## ordered PbSe0.5S0.25Te0.25 [Cm, no. 8], -1% uniaxial strain along [001]
HISS+SOC results
V/N: 30 Å³/atom